* hexagonal Mn3Ge in P63/mmc, Mn migration by the vacancy mechanism, path: the easiest that leads in all three directions: r2SCAN on a learned potential's paths migration barrier in all three directions 1.10 eV